Simulation summary

Formula & System & Method & Remark & Result \\
\hline
single Cl atom on hydroxylated monoclinic-phase HfO$_{2}$(001) with a bridging OH density of 7.6 nm⁻² & coverage 0.95 per nm² & ωB97M-V//r²SCAN+rVV10 & not checked against measurements & adsorption energy (negative if bound) -1.00 eV; adsorption energy (against half a free Cl2 molecule) 0.25 eV \\
EtCpH adsorbed on Rh(111) & EtCpH: 1-ethylcyclopentadiene & r²SCAN+rVV10//rev-vdW-DF2 & the same calculation in rev-vdW-DF2 missed its lab check; the slab's lower magnetic state isn't used & adsorption energy (negative if bound) -2.85 eV; formation energy (against CH4(g) and H2(g)) 5.17 eV \\
H$_{2}$O on hydroxylated α-Al$_{2}$O$_{3}$(0001) with 15.3 bridging OH per nm² & coverage 0.73 per nm², intact & ωB97M-V//r²SCAN+rVV10 & not checked against measurements & adsorption energy (negative if bound) -0.62 eV \\
AlCl3 adsorbed on bare Si(111), with adatoms and rest atoms (2×2) & non-dissociative adsorption, θ = 0.65 nm⁻² & RPA+rSE@PBEsol//r²SCAN+rVV10 & not checked against measurements; counts from the monomer, though the vapour can be largely dimers & adsorption energy (negative if bound) -1.94 eV \\
Ru(EtCp)2 adsorbed on Ru(0001) precovered with 0.6 (EtCp) per nm² & 1.59 nm² cell & RPBE//rev-vdW-DF2 & the same calculation in rev-vdW-DF2 missed its lab check on clean surfaces & adsorption energy (negative if bound) 0.73 eV; change in adsorption energy from the clean surface (positive if weaker) 0.15 eV \\
SiH2(NHtBu)2 adsorbed on amorphous SiO2 with 4.1 OH per nm² & coverage 0.69 per nm², intact & rev-vdW-DF2//r²SCAN+rVV10 & the same calculation in r2SCAN+rVV10 missed its lab check; one small patch, and a learned potential made the glass; the surface is metastable, as it has a lower form & adsorption energy (negative if bound) -1.16 eV \\
AlMe2Cl adsorbed on bare β-Si3N4(0001) & coverage 0.67 per nm², intact & r²SCAN+rVV10 & not checked against measurements; counts from the monomer, though the vapour can be largely dimers; the surface is metastable, as it has a lower form; at best metastable, as a reacted form is lower in r2SCAN+rVV10 & adsorption energy (negative if bound) -4.18 eV \\
F(ads) on Mo(321) predosed with Si to 16.2 atoms per nm² & 1.11 nm² cell & rev-vdW-DF2 & this method missed its lab check on clean surfaces; the surface itself rearranges & adsorption energy (negative if bound) -5.34 eV; change in adsorption energy from the clean surface (positive if weaker) 0.47 eV \\
Ti(N(CH3)2)2Cl2 adsorbed on Si-terminated C54-TiSi2(111) precovered with 17.6 Si per nm² & 1.36 nm² cell & RPBE//rev-vdW-DF2 & the same calculation in rev-vdW-DF2 missed its lab check on clean surfaces; the surface itself rearranges; the layer rearranges into a lower form than its reference; the layer has a lower arrangement that the search missed; the search may have missed a lower arrangement of the layer & adsorption energy (negative if bound) 0.45 eV \\
CH$_{2}$CCH$_{2}$/t-WSi$_{2}$(112) (Si-terminated) & - & rev-vdW-DF2 & this method missed its lab check & adsorption energy (negative if bound) -2.00 eV; formation energy (against CH4(g) and H2(g)) 2.70 eV \\
pyrrole adsorbed on a free monolayer of MoS2 & coverage 0.72 per nm², intact & rev-vdW-DF2//r²SCAN+rVV10 & not checked against measurements & adsorption energy (negative if bound) -0.46 eV \\
hexafluorobutadiene adsorbed on Si0.5Ge0.5(100)-(2×1), with one H on each dimer atom & coverage 0.82 per nm², intact & rev-vdW-DF2//r²SCAN+rVV10 & not checked against measurements; one random arrangement of the alloy; at best metastable, as a reacted form is lower in r2SCAN+rVV10 & adsorption energy (negative if bound) -0.28 eV \\
SiO adsorbed on W(110) & - & r²SCAN+rVV10//rev-vdW-DF2 & the same calculation in rev-vdW-DF2 missed its lab check & adsorption energy (negative if bound) -3.93 eV; formation energy (against H2O(g), SiH4(g) and H2(g)) -2.17 eV \\
SiH2(NHtBu)2 adsorbed on a free monolayer of h-BN & coverage 0.74 per nm², intact & ωB97M-V//r²SCAN+rVV10 & not checked against measurements & adsorption energy (negative if bound) -0.75 eV \\
adsorption system of NH on hydroxylated ZrO$_{2}$($\bar{1}$11) (monoclinic phase), 4.5 bridging OH nm^-2 & coverage 0.75 per nm², intact & RPBE-D3//r²SCAN+rVV10 & not checked against measurements & adsorption energy (negative if bound) -1.94 eV \\
AlH2(iPr-amd) adsorbed on Al/Ni-terminated NiAl(110) & iPr-amd: N,N'-diisopropylacetamidinate & optB88-vdW//rev-vdW-DF2 & the same calculation in rev-vdW-DF2 missed its lab check & adsorption energy (negative if bound) -2.25 eV; formation energy (against Al(s), CH4(g), NH3(g) and H2(g)) 3.69 eV \\
CH3 adsorbed on N/Ti-terminated TiN(100) & - & r²SCAN+rVV10//rev-vdW-DF2 & the same calculation in rev-vdW-DF2 missed its lab check & adsorption energy (negative if bound) -1.85 eV; formation energy (against CH4(g) and H2(g)) 0.49 eV \\